crystal & case & functional & remark & result \\
\hline
amorphous SiO2 with 4.1 OH per nm² & reaction O-H* + Ru(dmbd)(CO)3 → O-Ru(CO)3(dmbd·H)* (Ru(dmbd)(CO)3 = tricarbonyl(2,3-dimethylbutadiene)ruthenium) at a full inhibitor layer of bis(dimethylamino)dimethylsilane (bound by SiMe2(NMe2)2 + H* → SiC4H12N* + C2H7N; 2.1 per nm²), 1.45 nm² cell, gas at 10 Pa & transition-state theory on optB88-vdW//r2SCAN+rVV10 & not checked against measurements; one patch of a glass that a learned potential made; the slab has a lower form; with estimated vibrations & lg(k/s⁻¹) for the reaction starting from the adsorbed state, 250 °C -15.3 \\
NH$_{2}$/NH-terminated amorphous Si$_{3}$N$_{4}$ (4.3 NH$_{2}$/nm², 4.3 NH/nm²) & reaction Mo(CO)6 → MoC6O6(NH2)* (in which the surface's Si-N bond parts, with what it took from the surface in brackets) at a full inhibitor layer of 2,2,6,6-tetramethyl-3,5-heptanedione (enol) (bound by Hthd + NH2* → C11H19O2* + NH3; 1.7 per nm²), 1.16 nm² cell, gas at 10 Pa & transition-state theory on HSE06-D3(BJ)//r2SCAN+rVV10 & not checked against measurements; from a constrained structure, not a true saddle; its edge-sharing tetrahedra may be unusually reactive; one patch of a glass that a learned potential made; the slab has a lower form; with estimated vibrations & lg(k/s⁻¹) for the reaction starting from the adsorbed state, 250 °C -32.6 \\
amorphous Al$_{2}$O$_{3}$ surface bearing 7.2 OH groups per nm² & reaction MoF6 → MoF5* + F* at a full inhibitor layer of ethanol (bound by EtOH + OH* → C2H5O* + H2O; 5.4 per nm²), less one molecule per cell,, 1.11 nm² cell, gas at 10 Pa & transition-state theory on rev-vdW-DF2//r2SCAN+rVV10 & not checked against measurements; one patch of a glass that a learned potential made; the slab has a lower form; with estimated vibrations & lg(k/s⁻¹) for the reaction starting from the adsorbed state, 400 °C 1.9 \\
amorphous HfO$_{2}$ surface bearing 6.7 OH groups per nm² & reaction [C4H9O3P]H* + Ru(EtCp)2 → [C4H9O3P]Ru(EtCp)* + EtCpH (Ru(EtCp)2 = bis(ethylcyclopentadienyl)ruthenium) at a full inhibitor layer of butylphosphonic acid (bound by BuPO3H2 + OH* → PC4H10O3* + H2O; 3.3 per nm²), less one molecule per cell,, 1.19 nm² cell, gas at 10 Pa & transition-state theory on ωB97M-V//r2SCAN+rVV10 & not checked against measurements; from a constrained structure, not a true saddle; one patch of a glass that a learned potential made; with estimated vibrations & lg(k/s⁻¹) for the reaction starting from the adsorbed state, 250 °C -17.7 \\
bare TiN(100) slab & reaction [C4H9S]* + RuCp2 → C5H5* + [C4H9S]Ru(C5H5) (RuCp2 = bis(cyclopentadienyl)ruthenium) at a full inhibitor layer of butanethiol (bound by BuSH → C4H9S* + ½ H2; 5.6 per nm²), 1.78 nm² cell, gas at 10 Pa & transition-state theory on optB88-vdW//r2SCAN+rVV10 & not checked against measurements; from a constrained structure, not a true saddle; the reference layer relaxed to a lower form; with estimated vibrations & lg(k/s⁻¹) for the reaction starting from the adsorbed state, 250 °C -54.9 \\
bare Ru(0001) slab & reaction [C2H2N3]H* + Ru(EtCp)2 → [C2H2N3]Ru(EtCp)* + EtCpH (Ru(EtCp)2 = bis(ethylcyclopentadienyl)ruthenium) at a full inhibitor layer of 1,2,4-triazole (bound by triazole → C2H3N3*; 3.8 per nm²), 1.57 nm² cell, gas at 10 Pa & transition-state theory on optB88-vdW//r2SCAN+rVV10 & not checked against measurements; with estimated vibrations & lg(k/s⁻¹) for the reaction starting from the adsorbed state, 250 °C -6.9 \\
bare W(110) slab & reaction Ru(tmm)(CO)3 → C7H5O3Ru* + H* (by C-H scission; Ru(tmm)(CO)3 = tricarbonyl(trimethylenemethane)ruthenium) at a full inhibitor layer of acetylacetone (enol) (bound by Hacac → C5H7O2* + ½ H2; 2.7 per nm²), 1.48 nm² cell, gas at 10 Pa & transition-state theory on optB88-vdW//r2SCAN+rVV10 & not checked against measurements; from a constrained structure, not a true saddle; the top may be a constrained point on the way into the layer; with estimated vibrations & lg(k/s⁻¹) for the reaction starting from the adsorbed state, 250 °C -15.2 \\